DFT results

formula  symmetry  case  method  remark  formation energy E<sub>f</sub> [eV]
Hf3TiC2N2  P4/mmm  neutral N-on-C antisite (next to 6 Hf), 32-atom cell, from the pure elements  r²SCAN+SOC  -  -1.6
SrMg2PtGe  I4mm  neutral Sr vacancy, 25-atom cell, from the pure elements  PBEsol  -  3.5
V4AuSiC2  P-6m2  neutral C-on-Si antisite, 32-atom cell, from the pure elements  HSE06  doubtful: it includes the strain energy of another functional's geometry  3.0
Ba<sub>2</sub>Sr<sub>2</sub>Ca<sub>3</sub>  R-3m  neutral antisite Sr on the Ca sublattice (next to 2 Ba and 6 Sr), 28-atom supercell, referenced to the pure elements  r²SCAN+SOC  doubtful: it includes the strain energy of another functional's geometry  -0.1
TaNbMo<sub>2</sub>  Pmmm  neutral antisite Ta on the Mo sublattice (next to 4 Mo and 4 Ta), 32-atom supercell, referenced to the pure elements  PBEsol  -  0.1
CdSiAsP  I2<sub>1</sub>2<sub>1</sub>2<sub>1</sub>  neutral antisite As on the P sublattice, 32-atom supercell, referenced to the pure elements  PBEsol  -  0.2
H<sub>2</sub>Cd<sub>2</sub>O<sub>3</sub>  -  neutral O vacancy defect (6-fold site) in a sheet, 28-atom supercell, referenced to the pure elements  PBEsol  -  3.0
Cd2Zn5Te7  R3m  neutral Te vacancy (site 4 of 7), 42-atom cell, from the pure elements  PET-MAD-S 1.6 (machine-learned potential)  -  2.5
SnZnSeTe  Cm  neutral Se vacancy, 36-atom cell, from the pure elements  r²SCAN+SOC  doubtful: it includes the strain energy of another functional's geometry  2.0
Cu<sub>4</sub>Ga<sub>3</sub>AlO<sub>8</sub>  P2/m  neutral antisite Al on the Ga sublattice (site 2 of 3), 32-atom supercell, referenced to the pure elements  optB88-vdW  doubtful: it includes the strain energy of another functional's geometry  -3.5
Mg<sub>2</sub>LaZn<sub>4</sub>  I4/mmm  neutral Mg vacancy defect, 28-atom supercell, referenced to the pure elements  PBEsol  -  0.7
HfNi<sub>2</sub>Si<sub>3</sub>  C2/m  neutral interstitial Hf, 48-atom supercell, referenced to the pure elements  r²SCAN+rVV10  -  3.7